Computed values

| compound | space group | case | functional | remark | result | experiment |
|---|---|---|---|---|---|---|
| monoclinic ordered Mg0.125Zn0.875S0.625Te0.375 | Cm | substitutional Al on the Zn site (Al_{Zn}) (site 4 of 7), 1 out of 14 | r²SCAN | - | substitution energy 1.1 eV | - |
| tetragonal Ta5Sb4 | I4/m | neutral Ta vacancy (V_{Ta}) (12-fold site), supercell of 27 atoms | r²SCAN | - | average outward displacement of the defect's nearest neighbors -0.038 Å; maximum atomic displacement in the host lattice 0.088 Å | - |
| Zr2PbC MAX phase | - | neutral C vacancy (V_{C}), vs. pure elements, 32 atoms/cell | LDA | doubtful: it includes the strain energy of another functional's geometry | E_form 3.2 eV | - |
| monoclinic ordered Hf0.5Ti0.5S2 | C2/m | ultrathin sheet, N = 3 layers | rVV10 | doubtful: the cells may differ in a second way, such as a distortion that only some of them made, so their differences needn't come from the stated change | ionization energy 6.3 eV | - |
| CoPt2Ni2 | R3m | (11-20) surface, 9.2 Å film | r²SCAN | - | surface energy γ 2.0 J m⁻² | - |
| cubic Rh2NiGe (110) surface | Fm-3m | slab thickness = 8.3 Å | HISS | doubtful: the run may have ended in a false, metastable or unconverged electronic or spin state | magnetic moment 0.4 μB per atom | - |
| YAuAl | Pnma | - | r²SCAN | - | a-axis length 7.198 Å; length of lattice vector b 4.455 Å; c 7.762 Å | - |
| gamma-Ge3N4 | Fd-3m | Ti substituting for Ge (6-fold site), 1 in 24 | LDA | doubtful: it includes the strain energy of another functional's geometry | substitution energy -2.5 eV | - |
| Ba3Ca4 | I4/mmm | - | r²SCAN | - | a-axis length 4.814 Å; c 31.51 Å; ρ 2.602 g/cm^3; ⟨d_NN⟩ 3.992 Å; minimum nearest-neighbour distance 3.904 Å | - |
| monoclinic ordered Rh5Si0.5Ge2.5 | Pm | - | GGA-PBEsol | - | average volume per atom 14 Å³/atom | - |
| BiAlTe3 | P21/m | (010) surface, 8.3 Å film | GGA-PBEsol | - | surface energy γ 0.2 J m⁻² | - |
| Cu3Si | P63/mmc | (0001) surface, 4.1 Å film | PBEsol+D3(BJ)-ATM | - | electron work function 4.8 eV | - |
| Ta2NbMo3 | P4/mmm | - | r²SCAN | - | average DOS within approximately ±0.4 eV of the Fermi level 0.732 states/eV per atom | - |
| tetragonal CaPtGa5 | P4/mmm | substitutional Cd on the Ga site (Cd_{Ga}) (12-fold site), 1 out of 20 | HSE | doubtful: it includes the strain energy of another functional's geometry | substitution energy 0.1 eV | - |
| Mn6Ge2P | P-62m | (10-10) surface, 21.9 Å film | GGA-PBEsol | - | computed band-gap energy 0.0 eV | - |
| monoclinic aluminum orthoniobate (AlNbO4) | C2/c | - | GGA-PBEsol | - | lowest q = 0 optical phonon frequency ν_opt (minus sign if imaginary) 164.1 cm^-1 | - |
| Si2GeN4 | P21/m | (010) surface, 7.4 Å film | rev-vdW-DF2 | doubtful: it includes the strain energy of another functional's geometry | surface energy γ 2.7 J m⁻² | - |
| Cu2CdSiSe3Te | Cm | - | PET-OMat-S (machine-learned potential) | without LO-TO splitting | ω_max(Γ) 376 cm^-1 | - |
| rhombohedral CaInB2O6 | R-3 | substitutional Ga on the In site (Ga_{In}), 1 out of 4 | GGA-PBEsol | - | substitution energy -0.3 eV | - |
| rhombohedral Y2MnSeS3 | R-3m | - | GGA-PBEsol | - | magnetic moment 0.7 μB per atom | - |
| tetragonal Ca2Ag | I4/mmm | - | GGA-PBEsol | - | Debye characteristic temperature from elastic data 220.1 K | - |
| monoclinic HfSSe | C2/c | ultrathin sheet, N = 2 layers | rev-vdW-DF2 | doubtful | CBM effective mass 0.40 m_e | - |
| monoclinic InGa2AsSb2 (010) surface | Cm | slab thickness = 4.3 Å | HSE | - | EA 3.5 eV | - |
| trigonal CrFe3Sb4 | P-3m1 | - | MACE-MPA-0 (machine-learned potential) | - | average volume per atom 18 Å³/atom | - |
| tetragonal Rb2PtBr2I4 | I4/mmm | neutral Rb self-interstitial (Rb_{i}), vs. pure elements, 36 atoms/cell | SG4 | doubtful: it includes the strain energy of another functional's geometry | E_form -0.8 eV | - |
| bridgmanite (MgSiO3) | Pnma | Fe substituting for Mg, 1 in 8 | HSE | - | computed largest energy gap near the Fermi level 4.139 eV; computed energy separation between the highest filled and lowest empty states 4.139 eV; M_tot per cell 4 μB; maximum local spin moment 3.564 μB | undoped MgSiO3 (enstatite, Pbca): band gap 8.8 eV (300 K, normal-incidence specular reflectance) |
| tetragonal Ir2Rh | I4_1/amd | - | r²SCAN | - | average volume per atom 14 Å³/atom | - |
| Sb2SSeTe | Cm | sheet, 2 layers | SCAN+rVV10 | doubtful | EA 5.2 eV | - |
| tetragonal Fe2CoB2 (101) surface | P4/mbm | slab thickness = 3.8 Å | BEEF-vdW | - | magnetic moment 1.0 μB per atom | - |
| Pd5Ag2Bi | C2/m | neutral Ag-on-Pd antisite (next to 4 Ag, 2 Bi and 6 Pd), 32-atom cell | r²SCAN | - | average DOS within approximately ±0.4 eV of the Fermi level 0.399 states/eV per atom | - |
| fluorite-type plutonium(II) hydride | - | substitutional La on the Pu site (La_{Pu}), 1 out of 8 | GGA-PBEsol | not the ground state; doubtful | substitution energy -0.5 eV | - |
| rhombohedral ordered Ta0.5Nb0.5C (11-20) surface | R3m | slab thickness = 4.6 Å | HSE12s+SOC | doubtful: it includes the strain energy of another functional's geometry | surface energy γ 3.7 J m⁻² | - |